Computed values

According to HSE06, Ta2W4Nb (R-3m, #166) (remark: doubtful: the average over energy may be far from the value at the Fermi level itself, and can even change the other way) has a near-Fermi-level density of states (DOS, window half-width ≈ 0.2 eV) of 0.544 states/eV per atom.

At the PET-OMAD-S (machine-learned potential) level, Li4SrAs2 (R-3m, #166) shows a bulk modulus of 38 GPa.

According to DD-r²SCANH, B3N2As (I-4m2, #119) (uniaxial [110] strain of +2.25%, laterally clamped) has a theoretical lowest direct band-gap energy E_dir of 2.117 eV.

According to rMS-RPBEl, Pd2CuSn4 (R-3m, #166) has a theoretical electronic band gap of 0.00 eV.

According to TPSS, Ca6SnSe2S6 (Fm-3m, #225) has a V/N of 25.4 Å^3/atom.

According to HSE06, WTi3C4 (P-6m2, #187) has a near-Fermi-level density of states (DOS, window half-width ≈ 0.2 eV) of 0.576 states/eV per atom.

At the HSE06 level, Cu2Al3 (P-3m1) (on the lattice of Ru2Al3) shows a near-Fermi-level density of states (DOS, window half-width ≈ 0.2 eV) of 0.219 states/eV per atom.

According to r²SCAN, CoNiCu (I4mm, #107) has a V/N of 10.9 Å^3/atom.